famatinite-type Cu3AsSe4: theory against experiment

Longitudinal speed of sound
- calculated, r2SCAN: 4.29 km/s
- experiment: 3.5 km/s (298 K, ultrasound)